Crystal & System & Theory & Remark & Result \\
\hline
the reaction CH3N(C)CH2* → CH3NC* + CH2* on Mo(110) & - & harmonic transition-state theory on RPBE//rev-vdW-DF2 & - & log10 of the forward rate constant in s⁻¹ (200 °C) 8.0; log10 of the forward rate constant in s⁻¹ (300 °C) 9.0; log10 of the forward rate constant in s⁻¹ (400 °C) 9.7; log10 of the backward rate constant in s⁻¹ (300 °C, per site at unit coverages) -1.5 \\
bond scission of adsorbed CH$_3$CH that gives CH$_2$CH* and H* on ruthenium (10$\bar{1}$5) & - & harmonic transition-state theory on RPBE//rev-vdW-DF2 & - & log10 of the forward rate constant in s⁻¹ (200 °C) 9.6; log10 of the forward rate constant in s⁻¹ (300 °C) 10.1; log10 of the forward rate constant in s⁻¹ (400 °C) 10.4; log10 of the backward rate constant in s⁻¹ (300 °C, per site at unit coverages) 9.7 \\
elementary step SiH$_3$Cl* → SiH$_3$* + Cl* at the Co/Si-terminated (110) surface of CoSi$_2$ & - & harmonic transition-state theory on optB88-vdW//rev-vdW-DF2 & the same calculation in rev-vdW-DF2 missed its lab check on barriers; it probably has a faster way to split & log10 of the forward rate constant in s⁻¹ (200 °C) 7.0; log10 of the forward rate constant in s⁻¹ (300 °C) 8.0; log10 of the forward rate constant in s⁻¹ (400 °C) 8.7; log10 of the backward rate constant in s⁻¹ (300 °C, per site at unit coverages) 2.1; log10 of the reaction probability per collision from the gas (300 °C) -3.5 \\
the reaction Si2H6* → SiH3SiH2* + H* on Sc/Si-terminated ScSi(010) (axes c < a < b) & - & harmonic transition-state theory on optB88-vdW//rev-vdW-DF2 & the same calculation in rev-vdW-DF2 missed its lab check on barriers & log10 of the forward rate constant in s⁻¹ (200 °C) 10.7; log10 of the forward rate constant in s⁻¹ (300 °C) 11.1; log10 of the forward rate constant in s⁻¹ (400 °C) 11.5; log10 of the backward rate constant in s⁻¹ (300 °C, per site at unit coverages) 7.5; log10 of the reaction probability per collision from the gas (300 °C) 0.0 \\
the reaction AlH(N(CH3)2)2* → AlH(N(CH3)2)* + N(CH3)2* on Al-terminated Al3Ta(110) & - & harmonic transition-state theory on r2SCAN+rVV10//rev-vdW-DF2 & the same calculation in rev-vdW-DF2 missed its lab check on barriers & log10 of the forward rate constant in s⁻¹ (200 °C) 1.2; log10 of the forward rate constant in s⁻¹ (300 °C) 3.3; log10 of the forward rate constant in s⁻¹ (400 °C) 4.8; log10 of the backward rate constant in s⁻¹ (300 °C, per site at unit coverages) 7.5; log10 of the reaction probability per collision from the gas (300 °C) 0.0 \\
reaction Rh(cod)(Cp)* → Rh(Cp)* + cod* on Rh(211) & cod: 1,5-cyclooctadiene & harmonic transition-state theory on rev-vdW-DF2 & this method missed its lab check on barriers; DFT didn't follow the whole path & log10 of the forward rate constant in s⁻¹ (200 °C) 8.7; log10 of the forward rate constant in s⁻¹ (300 °C) 9.5; log10 of the forward rate constant in s⁻¹ (400 °C) 10.0; log10 of the backward rate constant in s⁻¹ (300 °C, per site at unit coverages) -4.2; log10 of the reaction probability per collision from the gas (300 °C) 0.0 \\
(CH$_3$)$_3$CNH* → (CH$_3$)$_3$CN* + H* on the Mo/Si-terminated (110) surface of tetragonal MoSi$_2$ & - & harmonic transition-state theory on optB88-vdW//rev-vdW-DF2 & the same calculation in rev-vdW-DF2 missed its lab check on barriers & log10 of the forward rate constant in s⁻¹ (200 °C) 7.4; log10 of the forward rate constant in s⁻¹ (300 °C) 8.5; log10 of the forward rate constant in s⁻¹ (400 °C) 9.2; log10 of the backward rate constant in s⁻¹ (300 °C, per site at unit coverages) 0.2 \\
reaction W(CH3C(CH2)(CH3)N)* → W* + CH3C(CH2)(CH3)N* on Si-terminated tetragonal WSi2(112) & - & harmonic transition-state theory on rev-vdW-DF2 & this method missed its lab check on barriers; the saddle has no imaginary mode on a rigid slab; the barrier may be too low, as DFT didn't follow the whole path; a much lower path may exist; an earlier saddle may be higher & log10 of the forward rate constant in s⁻¹ (200 °C) -4.3; log10 of the forward rate constant in s⁻¹ (300 °C) -1.5; log10 of the forward rate constant in s⁻¹ (400 °C) 0.5; log10 of the backward rate constant in s⁻¹ (300 °C, per site at unit coverages) 3.7 \\
CH$_3$CH$_2$CH$_2$(ads) → CH$_3$CHCH$_2$(ads) + H(ads) on NiSi(010) (Ni/Si termination, b < a < c) & - & harmonic transition-state theory on r2SCAN+rVV10//rev-vdW-DF2 & the same calculation in rev-vdW-DF2 missed its lab check on barriers & log10 of the forward rate constant in s⁻¹ (200 °C) 1.1; log10 of the forward rate constant in s⁻¹ (300 °C) 3.3; log10 of the forward rate constant in s⁻¹ (400 °C) 4.8; log10 of the backward rate constant in s⁻¹ (300 °C, per site at unit coverages) -2.3 \\
reaction Ti(N(CH3)2)2(NH)Cl2* → Ti(N(CH3)2)2(NH)Cl* + Cl* on N/Ti-terminated TiN(100) & - & harmonic transition-state theory on rev-vdW-DF2 & this method missed its lab check on barriers & log10 of the forward rate constant in s⁻¹ (200 °C) 7.0; log10 of the forward rate constant in s⁻¹ (300 °C) 8.1; log10 of the forward rate constant in s⁻¹ (400 °C) 8.8; log10 of the backward rate constant in s⁻¹ (300 °C, per site at unit coverages) 6.0 \\
N,N'-dimethylacetamidinate (Me-amd) dissociation Al(Me-amd)(C$_2$H$_5$)$_2$* → Al(C$_2$H$_5$)$_2$* + Me-amd* on Al/Co-terminated CoAl(110) & Me-amd: N,N'-dimethylacetamidinate & harmonic transition-state theory on RPBE//rev-vdW-DF2 & the reactant is unbound in this method, so this means little & log10 of the forward rate constant in s⁻¹ (200 °C) 13.0; log10 of the forward rate constant in s⁻¹ (300 °C) 13.1; log10 of the forward rate constant in s⁻¹ (400 °C) 13.1 \\
Al(N(CH$_3$)$_2$)(CH$_3$)$_2$* → Al(CH$_3$)$_2$* + N(CH$_3$)$_2$* on the Al-terminated γ-TiAl(110) surface & - & harmonic transition-state theory on rev-vdW-DF2 & this method missed its lab check on barriers; further bonds break past the saddle & log10 of the forward rate constant in s⁻¹ (200 °C) 6.7; log10 of the forward rate constant in s⁻¹ (300 °C) 7.9; log10 of the forward rate constant in s⁻¹ (400 °C) 8.8; log10 of the backward rate constant in s⁻¹ (300 °C, per site at unit coverages) 9.3; log10 of the reaction probability per collision from the gas (300 °C) 0.0 \\
reaction Co(iPr-dad)* → Co(CH3CH(CH3)NCHCNCH(CH3)CH3)* + H* on Co/Si-terminated CoSi(100) & iPr-dad: 1,4-diisopropyl-1,4-diazabutadiene & harmonic transition-state theory on optB88-vdW//rev-vdW-DF2 & the same calculation in rev-vdW-DF2 missed its lab check on barriers; the program warned about an electronic state & log10 of the forward rate constant in s⁻¹ (200 °C) 7.9; log10 of the forward rate constant in s⁻¹ (300 °C) 9.0; log10 of the forward rate constant in s⁻¹ (400 °C) 9.8; log10 of the backward rate constant in s⁻¹ (300 °C, per site at unit coverages) 9.0 \\
dissociation of adsorbed TiBr$_3$ into TiBr$_2$* and Br* on Al-terminated Al$_3$Ti(110) & - & harmonic transition-state theory on r2SCAN+rVV10//rev-vdW-DF2 & the same calculation in rev-vdW-DF2 missed its lab check on barriers; may include the slab's own magnetism; the program warned about an electronic state; no saddle was found on the path & log10 of the forward rate constant in s⁻¹ (200 °C) 10.6; log10 of the forward rate constant in s⁻¹ (300 °C) 11.2; log10 of the forward rate constant in s⁻¹ (400 °C) 11.6 \\
elementary step SiBr$_3$CH$_3$* + * → SiBr$_3$* + CH$_3$* on Si-terminated NbSi$_2$(10$\bar{1}$2) & - & harmonic transition-state theory on r2SCAN+rVV10//rev-vdW-DF2 & the same calculation in rev-vdW-DF2 missed its lab check on barriers; only an estimate, as no saddle converged; further bonds break past the saddle & log10 of the forward rate constant in s⁻¹ (200 °C) -3.1; log10 of the forward rate constant in s⁻¹ (300 °C) -0.3; log10 of the forward rate constant in s⁻¹ (400 °C) 1.7; log10 of the backward rate constant in s⁻¹ (300 °C, per site at unit coverages) -7.1; log10 of the reaction probability per collision from the gas (300 °C) -13.2 \\
reaction Ir(cod)(Cp)* → Ir(Cp)* + cod* on Ir(111) & cod: 1,5-cyclooctadiene & harmonic transition-state theory on RPBE//rev-vdW-DF2 & DFT didn't follow the whole path; the reactant is unbound in this method, so this means little & log10 of the forward rate constant in s⁻¹ (200 °C) -8.7; log10 of the forward rate constant in s⁻¹ (300 °C) -4.8; log10 of the forward rate constant in s⁻¹ (400 °C) -2.0 \\
reaction Ti(N(CH3)2)3* → Ti(N(CH3)2)2* + N(CH3)2* on Si-terminated C54-TiSi2(111) & - & harmonic transition-state theory on RPBE//rev-vdW-DF2 & no saddle, as the path falls straight to the products & log10 of the forward rate constant in s⁻¹ (200 °C) 8.8; log10 of the forward rate constant in s⁻¹ (300 °C) 9.5; log10 of the forward rate constant in s⁻¹ (400 °C) 9.9; log10 of the backward rate constant in s⁻¹ (300 °C, per site at unit coverages) 6.5 \\
cyclo[C(CHCH$_3$)CHCHCHCH]* + * → cyclo[C(CHCH$_2$)CHCHCHCH]* + H* over Ni(111) & - & harmonic transition-state theory on rev-vdW-DF2 & this method missed its lab check on barriers & log10 of the forward rate constant in s⁻¹ (200 °C) 8.6; log10 of the forward rate constant in s⁻¹ (300 °C) 9.3; log10 of the forward rate constant in s⁻¹ (400 °C) 9.9; log10 of the backward rate constant in s⁻¹ (300 °C, per site at unit coverages) 6.8; log10 of the reaction probability per collision from the gas (300 °C) 0.0 \\
bond scission of adsorbed CH$_3$CH$_2$O that gives CH$_3$CHO* and H* on cobalt (0001) & - & harmonic transition-state theory on optB88-vdW//rev-vdW-DF2 & the same calculation in rev-vdW-DF2 missed its lab check on barriers & log10 of the forward rate constant in s⁻¹ (200 °C) 4.3; log10 of the forward rate constant in s⁻¹ (300 °C) 5.8; log10 of the forward rate constant in s⁻¹ (400 °C) 6.9; log10 of the backward rate constant in s⁻¹ (300 °C, per site at unit coverages) 8.3 \\
the reaction SiHCl* → SiH* + Cl* on Ni-terminated δ-Ni2Si(100) (axes b < a < c) & - & harmonic transition-state theory on r2SCAN+rVV10//rev-vdW-DF2 & the same calculation in rev-vdW-DF2 missed its lab check on barriers & log10 of the forward rate constant in s⁻¹ (200 °C) 9.6; log10 of the forward rate constant in s⁻¹ (300 °C) 10.2; log10 of the forward rate constant in s⁻¹ (400 °C) 10.5; log10 of the backward rate constant in s⁻¹ (300 °C, per site at unit coverages) 9.4 \\
splitting of surface-bound Ta(NH)F$_3$ into surface-bound TaF$_3$ and NH on the nitrogen-terminated (10$\bar{1}$1) face of the epsilon phase of TaN & - & harmonic transition-state theory on r2SCAN+rVV10//rev-vdW-DF2 & the same calculation in rev-vdW-DF2 missed its lab check on barriers; the saddle has no imaginary mode on a rigid slab & log10 of the forward rate constant in s⁻¹ (200 °C) 5.8; log10 of the forward rate constant in s⁻¹ (300 °C) 7.0; log10 of the forward rate constant in s⁻¹ (400 °C) 7.9; log10 of the backward rate constant in s⁻¹ (300 °C, per site at unit coverages) 7.8 \\
SiH$_3$CH$_3$* → SiH$_2$CH$_3$* + H* step on ruthenium/silicon-terminated CsCl-type RuSi(110) & - & harmonic transition-state theory on optB88-vdW//rev-vdW-DF2 & the same calculation in rev-vdW-DF2 missed its lab check on barriers; it probably has a faster way to split & log10 of the forward rate constant in s⁻¹ (200 °C) 10.0; log10 of the forward rate constant in s⁻¹ (300 °C) 10.6; log10 of the forward rate constant in s⁻¹ (400 °C) 11.1; log10 of the backward rate constant in s⁻¹ (300 °C, per site at unit coverages) 10.1; log10 of the reaction probability per collision from the gas (300 °C) 0.0 \\
the reaction N2* → 2 N* on Al-terminated RuAl(100) & - & harmonic transition-state theory on RPBE//rev-vdW-DF2 & the reactant is unbound in this method, so this means little & log10 of the forward rate constant in s⁻¹ (200 °C) 1.9; log10 of the forward rate constant in s⁻¹ (300 °C) 3.9; log10 of the forward rate constant in s⁻¹ (400 °C) 5.3 \\
reaction Al(N(CH3)2)2(Me-amd)* → Al(N(CH3)2)(Me-amd)* + N(CH3)2* on Al-terminated θ-CuAl2(001) & Me-amd: N,N'-dimethylacetamidinate & harmonic transition-state theory on optB88-vdW//rev-vdW-DF2 & the same calculation in rev-vdW-DF2 missed its lab check on barriers & log10 of the forward rate constant in s⁻¹ (200 °C) 2.0; log10 of the forward rate constant in s⁻¹ (300 °C) 4.1; log10 of the forward rate constant in s⁻¹ (400 °C) 5.6; log10 of the backward rate constant in s⁻¹ (300 °C, per site at unit coverages) 4.4; log10 of the reaction probability per collision from the gas (300 °C) 0.0 \\
the reaction SiCl2I* → SiCl2* + I* on Si-terminated TaSi2(10-12) & - & harmonic transition-state theory on optB88-vdW//rev-vdW-DF2 & the same calculation in rev-vdW-DF2 missed its lab check on barriers & log10 of the forward rate constant in s⁻¹ (200 °C) 11.7; log10 of the forward rate constant in s⁻¹ (300 °C) 11.9; log10 of the forward rate constant in s⁻¹ (400 °C) 12.0 \\